DFT results

We ran GGA-PBEsol on MnCo₃B₂ in Fmm2 (remark: without LO-TO splitting) and found that its top optical phonon is 584 cm⁻¹.